First-principles data

Within r2SCAN+rVV10, 1T-TiSe2 in P-3m1, trigonal is found to have an enthalpy of formation of -1.30 eV/atom.
Within DFT (r2SCAN), Ca3Au2Ga9 in Immm is found to have a mass per unit volume of 7.08 g cm⁻³, an E_hull (compound itself excluded from the hull) of 43 meV/atom, an E_coh per atom of 3.26 eV/atom and a total DOS at the Fermi energy of 0.23 per eV per atom.
The (001) surface of CoNi3Pt2 in C2/m (slab: large) was studied in DFT (r2SCAN), where its energy of oxygen adsorption with the regularized-restored SCAN (r²SCAN) functional equals -0.49 eV.
Within DFT (r2SCAN), CsAlGeO4 in Pma2, orthorhombic is found to have a G of 23 GPa and a Young's modulus of elasticity of 60 GPa.
CsSc3Rh2Sn in I4/mmm, tetragonal was studied in DFT (r2SCAN), where its mass per unit volume equals 5.57 g cm⁻³, its E_coh per atom equals 4.57 eV/atom and its total DOS at the Fermi energy equals 0.448 per eV per atom.
Cu2TeBr in R3m, rhombohedral was studied in rev-vdW-DF2, where its total magnetic moment per atom equals 0.00 μB/atom.
A (021) slab of Fe3V2O8(AsO4) in Cmcm, orthorhombic was studied in r2SCAN+U (remark: may be polar), where its γ_surf equals 0.89 J m⁻².
Ra2Zr6N9 in P-1, triclinic was studied in DFT (r2SCAN), where its enthalpy of formation equals -1.65 eV/atom.
Within DFT (r2SCAN), ScAg2Al5 in Pmma, orthorhombic is found to have a mass per unit volume of 4.89 g cm⁻³, an E_hull (compound itself excluded from the hull) of 28 meV/atom, an E_coh per atom of 3.70 eV/atom and a total DOS at the Fermi energy of 0.26 per eV per atom.
Within HSE06 with spin-orbit coupling where it matters, at 300 K, CdBeS2 in Pna2_1, orthorhombic (carriers: holes) is found to have a density of states effective mass of holes calculated with the HSE06 hybrid functional of 1.06 m_0.
Within DFT (r2SCAN), a (02-21) slab of Ba3Pd2 in R-3, rhombohedral is found to have a γ_surf of 0.46 J m⁻².
Within DFT (r2SCAN), HfIr5Ga2 in P4/mmm, tetragonal is found to have an enthalpy of formation of -0.65 eV/atom.
Within r2SCAN+rVV10, NaTa25Te6Se4 in P4 is found to have an enthalpy of formation of -0.31 eV/atom.
Within DFT-PBEsol, Lu4GaTe3 in Cmmm is found to have a G of 35 GPa and a Young's modulus of elasticity of 89 GPa.
TaV2Sn2C2 in P-3m1, trigonal was studied in DFT-PBEsol, where its total magnetic moment per atom equals 0.00 μB/atom.
Within DFT (r2SCAN), the point defect v_{Se}^{×} in Ca2Cd2P2Se in R-3m, rhombohedral (Se-rich conditions) is found to have an E_f of 5.09 eV.
Within DFT (r2SCAN), Zr10ON10 in R3m, rhombohedral is found to have a ⟨γ⟩_Wulff of 0.63 J m⁻², an area fraction of the dominant facet family in the Wulff shape of 79 %, a flatness of the Wulff construction of 7.62, a Wulff shape elongation of 1, a sphericity of the Wulff shape of 0.51 and a formation energy ΔEf for a 5 nm crystallite of -1.887 eV/atom.
Within G₀W₀@r2SCAN, Sc2TaS6 in R-3, rhombohedral (start: r²SCAN) is found to have a G_0W_0(r²SCAN) QP spectral weight Z at the Fermi energy of 0.62, a band narrowing at EF from r2SCAN to G0W0 of 3 % and a r2SCAN+G0W0 occupied QP bandwidth of 4.44 eV.
Hf2N3H2 in C2/m, monoclinic was studied in r2SCAN+D4, where its mass per unit volume equals 9.71 g cm⁻³, its E_hull (compound itself excluded from the hull) equals 156 meV/atom and its total DOS at the Fermi energy equals 0.13 per eV per atom.
Within DFT (r2SCAN), the (-111) surface of KNa11BiNb3O16 in P1 is found to have a γ_surf of 0.47 J m⁻².
Within hybrid DFT (HSE06), Na2(NO2)(NO3) in C2 is found to have a calculated E_gap of 4.69 eV.
The (11-20) surface of Zr3W2Si3C in P63/mcm was studied in DFT (r2SCAN), where its γ_surf equals 2.14 J m⁻².
Measurements on V3O7 (C2/c) find a density of 3.46 g/cm³ (single crystal, macroscopic density). Within r2SCAN+U, V3O7 in Pbca is found to have a mass per unit volume of 2.88 g cm⁻³ and an E_hull (compound itself excluded from the hull) of 8 meV/atom.
Within DFT (r2SCAN), Na2CdO2 in C2/c, monoclinic is found to have a calculated Eg (direct) of 1.45 eV.